Task: estimate the DFT-PBE result for a (11-20)-oriented LiMgH3 surface [R3c, no. 161] (5.0 Å film).
Answer: IP 5.18 eV

Q: What does DFT-r2SCAN give for a (0 1 0)-oriented V2HfTa2C5 surface [Immm, no. 71] (6.6 Å film)?
A: The density of states N(E) averaged over approximately EF ± 0.2 eV is 0.309 states/eV per atom.

As measured, Sb (R-3m) has a work function of 4.7 eV.
Q: What does optB88-vdW give for a (11-20)-oriented rhombohedral Sb surface (4.4 Å film)?
A: The work function is 4.37 eV.

Q: What does DFT-PBE give for a neutral Fe vacancy in Fe2S3 [R-3c] (30-atom cell, Fe-rich) (remark: doubtful)?
A: The formation energy E_f is 1.97 eV.

Q: What does DFT-r2SCAN give for ZrTiN2 [Amm2, no. 38]?
A: The density of states N(E) averaged over approximately EF ± 0.4 eV is 0.395 states/eV per atom.

Task: estimate the DFT (LDA) result for neutral interstitial titanium (Ti_i) in Ba3TaTi2O9 [P4/mmm, no. 123] (30-atom cell).
Answer: density of states N(E) averaged over approximately EF ± 0.4 eV 0.341 states/eV per atom

Task: estimate the DFT-r2SCAN result for a (1 1 0)-oriented vacancy-ordered double perovskite Cs2WCl6 surface [Fm-3m, no. 225] (7.2 Å film).
Answer: density of states N(E) averaged over approximately EF ± 0.2 eV 1.598 states/eV per atom

Q: What does DFT-PBEsol give for a (10-10)-oriented MgS surface [P6_3mc, no. 186] (10.5 Å film)?
A: The electron affinity is 4.06 eV.

Task: estimate the PBE+D3(BJ) result for an atomically thin sheet of H2CdO2.
Answer: electron affinity 1.72 eV

Task: estimate the DFT-PBE result for a neutral indium vacancy (V_In) in InGa3N4 [Amm2, no. 38] (under -0.5% of biaxial strain in the (010) plane ({110} on the underlying cubic axes), 32-atom cell).
Answer: total spin magnetic moment of the cell 3.001 μB and largest local spin magnetic moment μ_spin 0.470 μB

Q: What does DFT (LDA) give for a (110) film of TiFe (about 12 Å thick)?
A: The density of states N(E) averaged over approximately EF ± 0.2 eV is 0.716 states/eV per atom.

Q: What does optB88-vdW give for LaScNb2O8 [Cm, no. 8]?
A: The formation energy per atom is -3.46 eV/atom.

Q: What does DFT-PBE give for nitrogen at the carbon position (N_C) (next to 1 V) in InVC2 [P3m1, no. 156] (6.25% N)?
A: The a-axis lattice constant is 3.508 Å, the lattice parameter c is 10.49 Å, the mean nearest-neighbor distance dNN of the dopant site is 1.826 Å and the ΔV/V (per-atom volumes) is -0.443 %.

Task: estimate the DFT (LDA) result for Fe2SbAsS2 [Pc, no. 7] (remark: doubtful).
Answer: orientationally averaged effective hole mass (harmonic average) 1.000 m_e

Task: estimate the MACE-MPA-0 (machine-learned potential) result for Li8In4AlGaAs2 [C2/m, no. 12].
Answer: V/N 17.9 Å³ per atom

Task: estimate the DFT-PBEsol result for YScIn2Al2N6 [P3m1, no. 156].
Answer: a-axis lattice constant 3.175 Å and lattice parameter c 15.39 Å

Task: estimate the WC result for a (0 0 1)-oriented diamond cubic Si surface (5.5 Å film, hydrogen-capped).
Answer: IP 5.37 eV

Task: estimate the DFT-PBE result for the (100) surface of AlPO4 [I-4] (10.1 Å film) (remark: doubtful: it includes the strain energy of another functional's geometry).
Answer: surface formation energy 1.04 J m⁻²

Q: What does DFT-PBE give for a (11-20)-oriented FePd surface [R-3m, no. 166] (8.1 Å film)?
A: The density of states N(E) averaged over approximately EF ± 0.2 eV is 0.866 states/eV per atom, the degree of spin polarisation around EF is -70.28 % and the largest local spin magnetic moment μ_spin is 3.078 μB.

Task: estimate the DFT-PBEsol result for phosphorus at the silicon position (P_Si) (next to 2 C) in Si3C [P-4m2, no. 115] (4.17% P).
Answer: density of states N(E) averaged over approximately EF ± 0.4 eV 0.128 states/eV per atom

Q: What does HSE03 give for a neutral oxygen vacancy (V_O) (4-fold site) in HgZnO2 [P3m1, no. 156] (36-atom cell)?
A: The theoretical widest DOS gap near the Fermi level EF is 0.968 eV and the theoretical ε(lowest unoccupied) − ε(highest occupied) is 0.968 eV.

Q: What does rev-vdW-DF2 give for an atomically thin sheet of orthorhombic CuTe (1 layer) (remark: doubtful)?
A: The work function is 4.67 eV.

Q: What does DFT (LDA) give for 2H-WTe2?
A: The conduction-band effective mass is 0.43 m_e.

Q: What does DFT (LDA) give for a (0 0 1)-oriented GeSiO4 surface [P-42_1m, no. 113] (16.7 Å film) (remark: doubtful: it includes the strain energy of another functional's geometry)?
A: The surface formation energy is 2.97 J m⁻².